First-principles data

Within r2SCAN, β-Ga2O3:Sn (C2/m) with [Sn] = 1.6×10²¹ cm⁻³ (4.17% of the Ga sites) (periodic array of neutral dopants, site beside 6 O, at the undoped r2SCAN lattice, site symmetry m, no spin-orbit coupling) (remark: the same calculation in HSE06 missed its lab check) is found to have an a-axis optical mass m*_opt (undoped host, rigid bands, same electron concentration) of 0.501 m0, an optical effective mass along b of the undoped host in the rigid-band approximation at the same electron concentration of 0.479 m0 and a rigid-band electron optical mass normal to the (001) plane of the dopant-free host at the same carrier concentration of 0.475 m0. Within HSE06 on r²SCAN geometries, β-Ga2O3:Si (C2/m) with [Si] = 1.6×10²¹ cm⁻³ (4.17% of the Ga sites) (periodic array of neutral dopants, site beside 4 O, at the undoped r2SCAN lattice, site symmetry m, no spin-orbit coupling) (remark: this method missed its lab check) is found to have an a-axis optical mass m*_opt (undoped host, rigid bands, same electron concentration) of 0.482 m0, an optical effective mass along b of the undoped host in the rigid-band approximation at the same electron concentration of 0.460 m0 and a rigid-band electron optical mass normal to the (001) plane of the dopant-free host at the same carrier concentration of 0.457 m0.